Calculated properties

| Crystal | System | Theory | Remark | Result |
|---|---|---|---|---|
| freestanding (001)-oriented tetragonal Hf₀.₅Zr₀.₅O₂ (P42/nmc) thin film with a thickness of 6 cation layers | indexed on a 3.6 × 3.6 × 5.2 Å cell, Hf and Zr in alternate planes, with 1 × (O added as a peroxide) on each face per 26 Å² cell | r²SCAN+rVV10 | not checked against measurements | average bond length of 2-fold coordinated surface O 2.01 Å; mean QTAIM charge of surface O with 2 nearest-neighbour cations -1.22 e; average bond length of 4-fold coordinated surface O 2.23 Å; mean QTAIM charge of surface O with 4 nearest-neighbour cations -1.33 e; mean bond length of peroxide O bound to 2 cations (at the surface) 2.21 Å; mean Bader charge of peroxide O bound to 2 cations (at the surface) -0.69 e |
| Pca2_1 HfO₂ (101) slab in vacuum (8 cation layers) | polar axis c, with 1 × (O added as a peroxide) on each face per 36 Å² cell | r²SCAN+rVV10 | not checked against measurements; it may have no barrier to the lower form; only metastable | mean M–(μ_2-O) bond distance on the face with positive bound charge 1.96 Å; average Bader charge of 2-fold coordinated O on the positive polar surface -1.21 e; mean M–(μ_3-O) bond distance on the face with positive bound charge 2.10 Å; average Bader charge of 3-fold coordinated O on the positive polar surface -1.30 e; mean bond length of peroxide O bound to 1 cation (at the polarization's positive face) 2.01 Å; mean Bader charge of peroxide O bound to 1 cation (at the polarization's positive face) -0.59 e |